Calculations on CaMg₃Ag in Cmmm with r2SCAN meta-GGA yield a volume-specific absorption cross-section σ_abs/V of a small sphere in H₂O (400–700 nm) of 20 μm²/μm³ and a volume-specific absorption cross-section σ_abs/V of a small sphere in H₂O (700–1350 nm) of 3.2 μm²/μm³.
Calculations on Hf₂ZrPt₉ in P4/mmm with r2SCAN meta-GGA yield a volume-specific absorption cross-section σ_abs/V of a small sphere in H₂O (400–700 nm) of 6.7 μm²/μm³ and a volume-specific absorption cross-section σ_abs/V of a small sphere in H₂O (700–1350 nm) of 1.2 μm²/μm³.
With r2SCAN meta-GGA, we obtain for La₃Cu₂Zn₇ in R3̄m a volume-specific absorption cross-section σ_abs/V of a small sphere in H₂O (400–700 nm) of 17 μm²/μm³ and a volume-specific absorption cross-section σ_abs/V of a small sphere in H₂O (700–1350 nm) of 4.0 μm²/μm³.
Calculations on Mn₂FeIr in I4̄m2 with r2SCAN meta-GGA yield a volume-specific absorption cross-section σ_abs/V of a small sphere in H₂O (400–700 nm) of 10 μm²/μm³ and a volume-specific absorption cross-section σ_abs/V of a small sphere in H₂O (700–1350 nm) of 2.9 μm²/μm³.
Calculations on Pd₁₂InBi₃ in P4/mmm with r2SCAN meta-GGA yield a volume-specific absorption cross-section σ_abs/V of a small sphere in H₂O (400–700 nm) of 13 μm²/μm³ and a volume-specific absorption cross-section σ_abs/V of a small sphere in H₂O (700–1350 nm) of 3.1 μm²/μm³.
Calculations on K₃Hg₄ in Immm with r2SCAN meta-GGA yield a volume-specific absorption cross-section σ_abs/V of a small sphere in H₂O (400–700 nm) of 25 μm²/μm³ and a volume-specific absorption cross-section σ_abs/V of a small sphere in H₂O (700–1350 nm) of 26 μm²/μm³.
With r2SCAN meta-GGA, we obtain for GaHf₅S₈ in C2/m a volume-specific absorption cross-section σ_abs/V of a small sphere in H₂O (400–700 nm) of 16 μm²/μm³ and a volume-specific absorption cross-section σ_abs/V of a small sphere in H₂O (700–1350 nm) of 12 μm²/μm³.
With r2SCAN meta-GGA, we obtain for La₃HfP₅ in P6₃/mcm a volume-specific absorption cross-section σ_abs/V of a small sphere in H₂O (400–700 nm) of 11 μm²/μm³ and a volume-specific absorption cross-section σ_abs/V of a small sphere in H₂O (700–1350 nm) of 5.3 μm²/μm³.
With r2SCAN meta-GGA, we obtain for Y3Pd3Cu2 in Cmcm a volume-specific absorption cross-section σ_abs/V of a small sphere in H₂O (400–700 nm) of 20 μm²/μm³ and a volume-specific absorption cross-section σ_abs/V of a small sphere in H₂O (700–1350 nm) of 5.5 μm²/μm³.
With r2SCAN meta-GGA, we obtain for La₆Rh₂PtN in R3 a volume-specific absorption cross-section σ_abs/V of a small sphere in H₂O (400–700 nm) of 17 μm²/μm³ and a volume-specific absorption cross-section σ_abs/V of a small sphere in H₂O (700–1350 nm) of 6.8 μm²/μm³.
With r2SCAN meta-GGA, we obtain for Nb₅Rh₄Au in P4/mmm a volume-specific absorption cross-section σ_abs/V of a small sphere in H₂O (400–700 nm) of 11 μm²/μm³ and a volume-specific absorption cross-section σ_abs/V of a small sphere in H₂O (700–1350 nm) of 4.4 μm²/μm³.
Calculations on CaPd₃As in Imma with r2SCAN meta-GGA yield a volume-specific absorption cross-section σ_abs/V of a small sphere in H₂O (400–700 nm) of 19 μm²/μm³ and a volume-specific absorption cross-section σ_abs/V of a small sphere in H₂O (700–1350 nm) of 5.6 μm²/μm³.